Pt3Al (space group Pm-3m), (111) surface, 6.7 Å film by SevenNet-0 (machine-learned potential) => surface energy γ 1.47 J/m2
V2W3 (space group C2/m), (110) surface plane, 12.3 Å thick by PET-OMat-S (machine-learned potential) => surface energy γ 3.17 J/m2
ZrV2CN2 (space group P3m1), (11-20) surface, 6.1 Å film by DFT-PBEsol => surface energy γ 2.40 J/m2
PdPtSi (space group C2/m), (010) surface plane, 7.9 Å thick by DFT-PBE (remark: doubtful: it includes the strain energy of another functional's geometry) => surface energy γ 1.34 J/m2
Pb3Se2Te (space group C2/c), (010) surface plane, 6.6 Å thick by DFT-r2SCAN => surface energy γ 0.51 J/m2
Cd2HgSTe2 (space group Imm2), (010) surface plane, 8.9 Å thick by DFT (LDA) (remark: doubtful: it includes the strain energy of another functional's geometry) => surface energy γ 0.32 J/m2
β-Li2O4S, (100) surface plane, 8.1 Å thick by SevenNet-0 (machine-learned potential) => surface energy γ 0.28 J/m2
TaW2 (space group P-3m1), (10-10) surface plane, 7.9 Å thick by DFT-PBE => surface energy γ 3.39 J/m2
B2FeNi (space group Pmn2_1), (100) surface plane, 6.1 Å thick by PET-OMat-S (machine-learned potential) => surface energy γ 2.79 J/m2
BGaNSb (space group P3m1), (11-20) surface plane, 6.9 Å thick by vdW-DF-cx (remark: doubtful: it includes the strain energy of another functional's geometry) => surface energy γ 0.38 J/m2
Ga3Al2PSb4 (space group Imm2), (100) surface, 8.5 Å film by DFT-PBEsol => surface energy γ 0.61 J/m2
Mo2W5 (space group Fmmm), (100) surface plane, 6.3 Å thick by EAM (force field) => surface energy γ 2.84 J/m2
rutile O2Ti, (100) surface plane, 13.9 Å thick by Buckingham (force field) => surface energy γ 2.10 J/m2; vs experiment: O2Ti (rutile, P42/mnm): mean surface energy = 2.2 J/m² (anhydrous surface)
IrSbTe (space group Pca21), (010) surface, 12.8 Å film by DFT (LDA) (remark: doubtful: it includes the strain energy of another functional's geometry) => surface energy γ 1.05 J/m2
NiAs-type ScTe (space group P6_3/mmc), (10-10) surface plane, 3.5 Å thick by DFT-PBEsol => surface energy γ 0.78 J/m2
ε-NTi2 (space group P4_2/mnm), (001) surface plane, 9.1 Å thick by WC (remark: doubtful: it includes the strain energy of another functional's geometry) => surface energy γ 2.94 J/m2
HgSe4TeZn4 (space group Imm2), (100) surface plane, 8.4 Å thick by AM05 (remark: doubtful: it includes the strain energy of another functional's geometry) => surface energy γ 0.30 J/m2
zincblende SZn, (110) surface plane, 15.1 Å thick by DFT-PBE (remark: doubtful: it includes the strain energy of another functional's geometry) => surface energy γ 0.43 J/m2
CaClPSr (space group P4/mmm), (110) surface plane, 12.1 Å thick by MACE-MPA-0+D3(BJ) (machine-learned potential) => surface energy γ 0.51 J/m2
La4N2Se3 (space group Pnnm), (100) surface plane, 14.4 Å thick by MACE-MPA-0 (machine-learned potential) => surface energy γ 0.95 J/m2
AgInSn (space group Cm), (010) surface, 10.6 Å film by DFT-PBEsol (remark: doubtful: it includes the strain energy of another functional's geometry) => surface energy γ 0.67 J/m2
tetragonal WSi2 (space group I4/mmm), (110) surface, 9.1 Å film by DFT-PBEsol => surface energy γ 2.53 J/m2
tetragonal BaO2 (space group I4/mmm), (110) surface plane, 8.0 Å thick by DFT-r2SCAN => surface energy γ 0.49 J/m2
orthorhombic H2Sr, (001) surface plane, 7.2 Å thick by rSCAN (remark: doubtful: it includes the strain energy of another functional's geometry) => surface energy γ 0.59 J/m2